First-principles data

bare Si0.5Ge0.5(100), with buckled dimers (p(2×2)), one impact of a neutral 50 eV Ar atom, incident at 55° from the normal, on a line that passes 0.66 Å from Si 3.0 Å below the top and 1.91 Å from Si 1.8 Å below the top, slab at 0 K, depths below the host's highest atom, negative above it
functional: r²SCAN molecular dynamics
remark: one trajectory, not a mean
E_kin,proj(t = 26.1 fs): 47.79 eV
E_kin,proj(t = 30.3 fs): 47.83 eV
E_kin,proj(t = 48.3 fs): 28.68 eV
E_kin,proj(t = 66.1 fs): 22.91 eV
E_kin,proj(t = 116.9 fs): 3.55 eV
E_kin,proj(t = 176.5 fs): 4.04 eV

wurtzite ZnO [P6₃mc], F_O–Ag_Zn pair, lowest formation energy configuration for each q
functional: HSE06 hybrid DFT
remark: not checked against measurements
Ω_rel for q = +1 with E_F at the valence-band maximum: 11.3 Å^3
relaxation volume of the defect with charge +1, electron chemical potential at the CBM: 13.9 Å^3
dΔE_f/dε for (001) in-plane biaxial strain (positive in tension), q = +1, ε_F = 0 at the VBM: -187 meV/%
dE_f/dε for uniaxial stress ∥ [100] (ε > 0 in tension, q = +1, E_F = E_VBM, min. over orientations): -80 meV/%
maximum strain derivative of the defect formation energy over orientations, uniaxial tension along [100], charge state +1, Fermi level at the VBM: -39 meV/%

adsorbate-free W(110), O atom (bonded to H, and to 3 W of the surface) of intact adsorbed OH, θ = 0.88 nm⁻²
functional: PBEsol ΔSCF on r²SCAN+rVV10 geometries
remark: its lab check passed, but had no case like this
O 1s BE (vs. E_F, one-point calibration to experiment): 532.82 eV

amorphous In-Ga-Zn oxide (In:Ga:Zn = 10:1:1), In atom (bonded to 5 O at 2.02 to 2.27 Å), defect-free, quenched sample 6
functional: r²SCAN with semicore states
remark: such values missed their lab check, which had only other elements; a learned potential made the glass
¹¹⁵In quadrupolar coupling constant C_Q: -109 MHz

reaction SiH3N(CH3)2* → N(CH3)2* + SiH3* on Si-terminated CoSi2(111) precovered with 2.7 Me-amd per nm², 1.49 nm² cell, Me-amd: N,N'-dimethylacetamidinate
functional: harmonic transition-state theory on rev-vdW-DF2
remark: this method missed its lab check on clean surfaces' barriers; an adsorbed state may be short-lived; the layer has a lower arrangement that the search missed; the layer rearranges into a higher form than its reference, and a lower one may exist; only an estimate, as no saddle converged; may be too fast, as any rise to the separated fragments isn't counted
log10 of the forward rate constant in s⁻¹ at 200 °C: -1.4
log10 of the forward rate constant in s⁻¹ at 300 °C: 0.6
log10 of the forward rate constant in s⁻¹ at 400 °C: 2.0

formation of CHOH* and O* from HCOOH* on the Rh(111) slab with Cp preadsorbed at a surface density of 1.9 nm⁻², supercell area of 1.57 nm²
functional: optB88-vdW//rev-vdW-DF2
remark: the same calculation in rev-vdW-DF2 missed its lab check on clean surfaces' barriers; any barrier to entering the layer is left out
transition-state energy referenced to the vapour-phase reactant: 0.18 eV

a-SiO₂ surface at a coverage of 4.1 OH/nm², band of the O-H stretch of hydrogen-bonded OH bonded to Si (the higher in wavenumber of 2 such; one mode per cell) at the reacting site after the step O-H* + Si(nPr)(OMe)3 → O-Si(OMe)3* + C3H8, 1.5 nm² surface cell
functional: DFT (PBEsol)
remark: not checked against measurements; one small patch, and a learned potential made the glass; the product may have lower forms; rough, from few k-points
IR band intensity per simulation cell (sum over both field directions parallel to the surface): 570 km/mol

bare θ-TaN(0001), Ta termination, ordered monolayer of the amine C12H27N (R-NH2 → RNH2*, R = dodecyl), molecular coverage 5.38 nm⁻², 2 per periodic cell
functional: optB88-vdW on rev-vdW-DF2 geometries
remark: not checked against measurements; the uncoated surface has a lower, rebuilt form
monolayer formation energy per molecule from the uncoated substrate and the vapor (negative values favorable): -2.35 eV

InAlP₂:Sn (P-4m2, 12.5% of In sites, [Sn] = 1.4×10²¹ cm⁻³), neutral dopants arranged periodically in an ordered alloy, fixed undoped r2SCAN cell, without spin-orbit interaction
functional: r2SCAN meta-GGA
remark: not checked against measurements
local magnetic moment of Sn: 0.01 μ_B
mag. moment on the atoms bonded to Sn: 0.03 μ_B

tetragonal (P42/nmc) ZrO2 with Al on 12.5% of the cation sites and compensating vacancies on 3.12% of the O sites, with the dopants filling adjacent cation planes in turn, normal to the polar phase's c axis, stress-free, Zr28Al4O62 cell
functional: r²SCAN+rVV10
effective CN of Al: 4.1
mean bond length at Al sites: 1.808 angstrom
effective CN of Zr: 6.6
mean bond length at Zr sites: 2.147 angstrom
effective CN of O: 3.0
mean bond length at O sites: 2.082 angstrom

gas-phase dissociative ionization e⁻ + AlMe2(NC4H8) → AlMe2⁺ + NC4H8 + 2 e⁻, ligand: pyrrolidino
functional: PBE0-D3(BJ)//ωB97X-D3(BJ)
remark: not checked against measurements
0 K thermochemical limit for the reaction: 9.99 eV

Cu [Fm-3m], ordered alloy formed by replacing 1 out of every 16 Cu atoms with Ni, neutral Cu₁₅Ni cell, space group Im-3m
functional: r2SCAN meta-GGA
lattice constant a_avg expressed for the parent unit cell: 3.564 angstrom

the reaction CH3OH* → CH2OH* + H* on Ru(0001) precovered with 2.9 PF3 per nm², 1.02 nm² cell
functional: rev-vdW-DF2
r(C···H) of the scissile bond in the transition structure: 1.52 angstrom
transition-state imaginary-mode wavenumber with immobile slab atoms, sign dropped: 949 1/cm
net Bader charge of the adsorbate at the transition state: -0.05 e
ΔE_ZPE‡ for the forward reaction: -0.17 eV

Si3Ge (P-4m2) with Cd on 2.08% of the Si sites (7.5×10²⁰ cm⁻³), ordered alloy, periodic array of neutral dopants, site beside 2 Si and 2 Ge, at the undoped r2SCAN lattice, site symmetry mm2, no spin-orbit coupling
functional: r2SCAN meta-GGA
remark: not checked against measurements; another form is close in energy, and other methods may prefer it; its carriers are neither clearly free nor bound
undoped-host energy of the Γ–Z conduction valley 0.33 of the way from Γ toward Z, measured from the CBM: 0.189 eV
variation with doping of E_c − E_CBM for the valley at 0.33 of the way from Γ to Z: 0.013 eV

melt-quenched amorphous InGaZnO₄ (quench rate 270 K/ps), In atom (neighbours O at 2.09, 2.11, 2.20, 2.20 and 2.27 Å; nearest metal Ga at 2.97 Å; 6.0 Å from the defect) at an O vacancy holding one H (charge 0; as H on metal; the missing O was bonded to 2 In, 1 Ga and 1 Zn; nearest metals In at 2.1 Å, Zn at 2.2 Å, In at 2.3 Å, Ga at 3.2 Å and Ga at 3.4 Å)
functional: LAK on r²SCAN geometries
remark: a learned potential made the glass; it may ionize in a larger cell; this form is never the stable one in HSE06
l = 0 component of the spin population in the atom's PAW augmentation sphere: 0.005 electrons
p-orbital spin population in the atom's PAW sphere: 0.001 electrons
d component of the site-projected spin magnetisation (PAW sphere): 0.000 electrons

zinc-blende AlAs [F-43m], Ti on Al's site, net spin 0 μB at charge +1 and 1 μB at charge 0
functional: HSE06 + one-dimensional multiphonon theory
remark: other routes probably dominate; such values missed their lab check badly, and real capture can be far faster
hole-capture cross section of the 0 charge state at 300 K, direct multiphonon process: 2.2e-21 cm²
hole-capture cross section of the 0 charge state at 150 K, direct multiphonon process: 2.5e-22 cm²
hole-capture cross section of the 0 charge state at 450 K, direct multiphonon process: 1.2e-20 cm²
hole capture coefficient C_p at 300 K by direct multiphonon capture, initial charge state 0: 2.7e-14 cm³/s
thermal activation energy of σ_p near 300 K, hole capture by the defect in charge state 0: 0.10 eV

a-In–Ga–Zn–O with cation ratio In:Ga:Zn = 1:1:4, O atom (bonded to 4 Zn; 3.49 Å from the defect) at an O vacancy holding one H (charge -1; as H on metal; the missing O was bonded to 1 In and 2 Zn; nearest metals Zn at 1.6 Å, Zn at 1.8 Å, In at 1.8 Å, Zn at 2.8 Å and In at 2.9 Å)
functional: HSE06 on r²SCAN geometries
remark: such values missed their lab check; a learned potential made the glass; metals trap two of the electrons, and in HSE06 such forms are almost never as stable as charge +1
electric quadrupole coupling constant C_Q of the O-17 nucleus: 0.91 MHz

amorphous gallium zinc oxide with an atomic Ga:Zn ratio of 1:1, Ga atom (neighbours O at 1.79, 1.83, 1.89 and 1.99 Å; nearest metal Zn at 2.76 Å; 2.69 Å from the defect) at an O vacancy (charge +2; the missing O was bonded to 2 Ga and 1 Zn; nearest metals Ga at 1.8 Å, Zn at 2.5 Å, Ga at 2.6 Å, Ga at 2.7 Å and Ga at 3.4 Å)
functional: LAK ΔSCF on r²SCAN geometries
remark: not checked against measurements; a learned potential made the glass; includes a lasting rearrangement of the glass; without the cell's charged background, about 0.2 eV higher per unit of positive charge
Ga 2p binding energy relative to the average for gallium in the defect-free film: 0.99 eV

Mg replacing Ga near the interface between an Al₂O₃ overlayer and GaN(0001), 0.6 Å deep in GaN, interface 1, Ga-face (0001) GaN/Al₂O₃
functional: TASK
remark: one site in one model; one charge is only metastable; involves a charge at which the stack's own anions bond to each other; the same calculation in HSE06 missed its lab check
Fermi level position above the GaN VBM where the stable charge state changes between +1 and 0: -1.28 eV

Si-N bond-breaking reaction in wet etching of silicon nitride by aqueous F⁻ (cluster model Si(NH₂)₂(OH)-NHSiH₃), extra explicit waters: 4, etchant: 1 M, mechanism: associative, path: alternative to the lowest found
functional: ωB97M-V/C-PCM//B3LYP-D4
remark: this method missed its lab check; ωB97M-V's Si-N barriers are far below those from measured etch rates
ΔG‡(25 °C, largest rise from reactants or any earlier minimum): 93.1 kJ mol⁻¹

glassy Ga₂O₃, Ga atom (with a share of the trapped electrons; neighbours O at 1.88, 1.90, 2.06 and 2.08 Å; nearest metal Ga at 2.41 Å; 3.46 Å from the defect) at interstitial H (charge -1; as a hydroxyl; nearest metals Ga at 2.4 Å, Ga at 2.6 Å, Ga at 2.6 Å, Ga at 2.7 Å and Ga at 2.8 Å)
functional: LAK ΔSCF on r²SCAN geometries
remark: not checked against measurements; a learned potential made the glass; metals trap two of the electrons; includes a lasting rearrangement of the glass; without the cell's charged background, about 0.2 eV higher per unit of positive charge
Ga 2p binding energy relative to the average for gallium in the defect-free film: -0.72 eV

the aqueous oxidation of the Si-H bond of SiH2(OH)-H by HO2⁻, 3 further explicit waters, etchant at 1 mol/L, multistep oxidation
functional: ωB97M-V/C-PCM//B3LYP-D4
remark: this method missed its lab check
ΔG‡(25 °C, largest rise from reactants or any earlier minimum): 61.8 kJ mol⁻¹
log₁₀(k_TST/s⁻¹) per bond (25 °C, [etchant] = 1 M): 2.0

the reaction Mo(PhMe)2* → Mo(cyclo[C(CH2)CHCHCHCHCH])(PhMe)* + H* on Mo(110) precovered with 9.1 CO per nm², 1.75 nm² cell
functional: harmonic transition-state theory on rev-vdW-DF2
remark: this method missed its lab check on clean surfaces' barriers; may be too fast, as any rise to the separated fragments isn't counted
log10 of the forward rate constant in s⁻¹ at 200 °C: 11.4
log10 of the forward rate constant in s⁻¹ at 300 °C: 11.7
log10 of the forward rate constant in s⁻¹ at 400 °C: 12.0

a-In–Ga–Zn–O with cation ratio In:Ga:Zn = 5:1:3, O atom (bonded to 2 In and 2 Zn; 3.71 Å from the defect) at interstitial H (charge -1; as a hydroxyl; nearest metals In at 2.3 Å, Zn at 2.5 Å, In at 2.5 Å, In at 2.7 Å and Zn at 3.0 Å)
functional: r2SCAN meta-GGA
remark: such values missed their lab check; a learned potential made the glass; metals trap two of the electrons, and in HSE06 such forms are almost never as stable as charge +1; includes a lasting rearrangement of the glass
electric quadrupole coupling constant C_Q of the O-17 nucleus: 4.92 MHz
asymmetry parameter of the nuclear quadrupole interaction: 0.31